First-principles data

C17H22O5S (P1, #1) was studied in r2SCAN+rVV10, where its mean electron effective mass equals 42.00 electron masses.
Na2CeNpCl8 (P-1, #2) was studied in r2SCAN+U, where its mean electron effective mass equals 14.00 electron masses.
Within DFT-r2SCAN, GdMoO4Cl (C2/m, #12) is found to have a mean electron effective mass of 1.60 electron masses.
Within r2SCAN+U, MgMnF4 (Cm) is found to have a mean electron effective mass of 0.56 electron masses.
TlCaCo2Br8 (P-1) was studied in r2SCAN+U+rVV10, where its mean electron effective mass equals 3.70 electron masses.
C34H26O4 (P-1, #2) was studied in r2SCAN+rVV10, where its mean electron effective mass equals 6.90 electron masses.
NaLi2CrCl6 (C2/c, #15) was studied in r2SCAN+U, where its mean electron effective mass equals 12.00 electron masses.
Within r2SCAN+rVV10, cubic Cs3Sb is found to have a mean electron effective mass of 0.50 electron masses.